DFT results

[HSE06] Cd2ZnS2Se (Cm, #8), neutral selenium vacancy (V_{Se}) (site 2 of 2), 24-atom cell, from the pure elements: formation enthalpy = 2.68 eV
[r2SCAN+SOC] TaNb2W8(0 0 1) (C2/m, #12), 6.9 Å film: specific surface energy = 3.68 J/m²
[r2SCAN+D4+SOC] LaAuZn2In(1 0 0) (I-4m2, #119), 8.7 Å film (remark: doubtful): density of states within about 0.2 eV of the Fermi energy = 0.493 states/eV per atom
[PBEsol+DMFT] Zr6CoSe2 (P31m, #157), neutral zirconium vacancy (V_{Zr}) (14-fold site), 27-atom cell: maximum dynamically screened moment of a d shell in the paramagnetic state = 0.183 Bohr magnetons, largest instantaneous d-shell magnetic moment = 1.483 Bohr magnetons